DFT results

We ran HSE06 on γ-Ni2SiO4 (under 10 GPa) and found that its cell parameter a is 7.940 Å, its D_calc is 5.560 g/cm³, its mean nearest-neighbour distance is 1.752 Å, its smallest first-neighbour distance of oxygen is 1.639 Å, its longest center-to-vertex distance in the O coordination polyhedron is 1.639 Å and its change in cell volume is -3.996 %. In the lab, Ni2SiO4 (spinel, Fd-3m) shows a = 8.02 Å (high-pressure form). In the lab, Ni2SiO4 (spinel, Fd-3m) at ambient pressure shows a density of 5.35 g/cm³.

When Zr5WZn2 [I4/mmm] (-1% biaxial strain in the (110) plane) is calculated with HSE03+SOC, the electronic density of states near the Fermi level (within about 0.2 eV) is 0.967 states/eV per atom.